First-principles data

We ran r2SCAN meta-GGA on the La-Co-Zn compound La₅CoZn₂ (space group Pbam, no. 55) and found that its real part of the dielectric function at 633 nm is -4.6 and its absorptive part ε_2 of the complex permittivity for 633 nm light is 22.